Simulation summary

monoclinic Mg2TaN3 in C2/c, (110) face, MgN-terminated, with Mg beneath, from the bulk band edges
functional: r2SCAN meta-GGA
ionization potential (IP): 4.27 eV

In5.25Ga1.75Te10 in R32, randomly substituted solid solution
functional: r2SCAN+rVV10
alloy formation energy relative to the end members: 3.6 meV/atom
Ω (regular solution model): 0.046 eV per shared site
density: 5.56 g/cm³
V/V_Vegard − 1: 0.3 %